Simulation summary

Formula  Symmetry  Case  Functional  Remark  Maximum site-projected spin moment [μ_B]
K3ReH6  Fm-3m  (110) surface, 6.0 Å film  HSE  -  0.556
VHf2S6  #148  isolated sheet, 1-layer slab  HISS  -  1.067
TiScLa2O6  #14  (010) facet, 8.5 Å slab  HSEsol  -  0.710
Tl2MnSnTe4  I-42m  (100) surface, 8.4 Å film  r²SCAN  not the ground state  4.525
Cu2AuAgF12  #5  -  vdW-DF2  -  0.586
magnetoplumbite-type strontium ferrite  -  -  r²SCAN+rVV10  -  4.092
GaSnCsF6  #1  neutral V_F center (site 1 of 6), periodic cell with 27 atoms  HSE  doubtful: differences from other cells or methods may come from unequal k-meshes, smearings or other settings  0.104
OsY4Br4  #15  Re_Os center, 1 out of 4  B3LYP  -  0.074